At the transition-state theory on rev-vdW-DF2//r2SCAN+rVV10 level, the etch step (*O)3Si(OH) + HF(g) + H2O(g) → (*O)2SiF(OH) + *OH + H2O(g) (HF breaking the Si-O back bond, with H2O as the proton's relay) on amorphous SiO2 surface with 1.4 free OH/nm² (four-coordinate Si site, Si-O = 1.62/1.63/1.65/1.66 Å in the initial state, 1.66 Å bond dissociates, 1.45 nm² periodic cell) (remark: r2SCAN+rVV10 missed its lab check on barriers; a lower adsorbed state, with the proton already passed, may exist; one patch of a glass that a learned potential made; one site of one small amorphous model; the surface is metastable, as it has a lower form) shows a log₁₀ of the surface reaction rate constant k (s⁻¹) from the adsorbed state at 25 °C of 3.0, a log₁₀ of the surface reaction rate constant k (s⁻¹) from the adsorbed state at 250 °C of 6.8 and a log₁₀ of the surface reaction rate constant k (s⁻¹) from the adsorbed state at 600 °C of 8.7.
According to transition-state theory on HSE06-D3(BJ)//r2SCAN+rVV10 with a CCSD(T) cluster correction, the reaction GeH3SiH3(g) → GeH2SiH3* + H* (dissociative adsorption) at two bonded surface atoms (bare Si and bare Si) on otherwise H-terminated Si(110) (simulation cell of area 1.25 nm²) (remark: r2SCAN+rVV10 missed its lab check on barriers) has a log10 k for the surface reaction of the adsorbed reactant (k in s⁻¹, 800 °C) of 10.5 and a log10 k for the surface reaction of the adsorbed reactant (k in s⁻¹, 1000 °C) of 10.8.
According to transition-state theory on r2SCAN+rVV10, the reaction PH3(g) → PH2* + H* (dissociative adsorption) at two bonded surface atoms (bare Ge and bare Ge) on otherwise H-terminated Si(110) (surface supercell of 1.25 nm²) (remark: this method missed its lab check on barriers) has a log10 k (s⁻¹) for barrier crossing from the adsorbed state, 800 °C of 9.2 and a log10 k (s⁻¹) for barrier crossing from the adsorbed state, 1000 °C of 9.7.